Formula; Space group; System; Theory; Remark; Result
H interstitial near the interface of coherent Si0.5Ge0.5 on Si(001); -; 6.8 Å on the Si side of interface 1, coordinated by 2 Si at charge +1 and by 1 Si at charge -1; HSE; "one site in one model; this method missed its lab check"; "transition level above valence band of Si0.5Ge0.5 (+1/-1) 0.26 eV; transition level below conduction band of Si0.5Ge0.5 (+1/-1) 0.47 eV; transition level above valence band of Si (+1/-1) 0.77 eV; transition level below conduction band of Si (+1/-1) 0.35 eV"
gas-phase reaction InI3⁻ → InI2 + I⁻; -; -; ωB97M-V//ωB97X-D3(BJ); not checked against measurements; dissociation energy at 0 K 2.03 eV
F on O's site in amorphous InGaZnO4; -; at an O site originally bonded to Ga at 1.92 Å, Zn at 2.00 Å, Ga at 2.11 Å, In at 2.25 Å, Fermi level at the conduction band minimum, against ½F2 and ½O2; DD-PBE0; "a learned potential made the glass; not checked against measurements; one site in one model"; "formation energy (charge +1) -0.49 eV; formation energy (charge -1) 0.21 eV"
MgCu4In; F-43m; structure optimized with r2SCAN; r²SCAN; -; product ρλ of resistivity and mean free path (constant mean free path) 8.60 ×10⁻¹⁶ Ω m²